Simulation summary

1. monoclinic ScPdZn11 [#12]: r2SCAN meta-GGA avg. Bader charge (Sc) 1.55 e, avg. Bader charge (Pd) -0.87 e, avg. Bader charge (Zn) -0.06 e
2. chalcopyrite ZnSnAs2 [#122]: r2SCAN+rVV10 avg. Bader charge (Zn) 0.58 e, avg. Bader charge (Sn) 0.82 e, avg. Bader charge (As) -0.70 e
3. orthorhombic Ca3Pt3CuAs4 [#47]: r2SCAN meta-GGA avg. Bader charge (Ca) 1.46 e, avg. Bader charge (Pt) -0.90 e, avg. Bader charge (Cu) 0.24 e, avg. Bader charge (As) -0.48 e
4. monoclinic La2Co2Ge [#15]: r2SCAN meta-GGA avg. Bader charge (La) 1.21 e, avg. Bader charge (Co) -0.68 e, avg. Bader charge (Ge) -1.06 e
5. tetragonal Zn2Al2Sn [#139]: r2SCAN meta-GGA avg. Bader charge (Zn) -0.88 e, avg. Bader charge (Al) 0.78 e, avg. Bader charge (Sn) 0.21 e
6. triclinic Sr2PtAlO6 [#2]: r2SCAN meta-GGA avg. Bader charge (Sr) 1.63 e, avg. Bader charge (Pt) 1.82 e, avg. Bader charge (Al) 2.61 e, avg. Bader charge (O) -1.28 e
7. NaTlThCl6 [P-31c]: r2SCAN+rVV10 avg. Bader charge (Na) 0.88 e, avg. Bader charge (Tl) 0.80 e, avg. Bader charge (Th) 2.62 e, avg. Bader charge (Cl) -0.72 e
8. orthorhombic CaYZn4 [#71]: r2SCAN meta-GGA avg. Bader charge (Ca) 1.37 e, avg. Bader charge (Y) 1.62 e, avg. Bader charge (Zn) -0.75 e
9. KCuPuBr5 [C2/c]: r2SCAN+U avg. Bader charge (K) 0.87 e, avg. Bader charge (Cu) 0.58 e, avg. Bader charge (Pu) 1.93 e, avg. Bader charge (Br) -0.68 e
10. hexagonal BaCuAs [#194]: r2SCAN+rVV10 avg. Bader charge (Ba) 1.29 e, avg. Bader charge (Cu) -0.08 e, avg. Bader charge (As) -1.22 e
11. orthorhombic YFe10Si2 [#71]: r2SCAN meta-GGA avg. Bader charge (Y) 1.65 e, avg. Bader charge (Fe) -0.05 e, avg. Bader charge (Si) -0.59 e
12. rhombohedral Zr2CSe [#166]: r2SCAN meta-GGA avg. Bader charge (Zr) 1.77 e, avg. Bader charge (C) -2.24 e, avg. Bader charge (Se) -1.30 e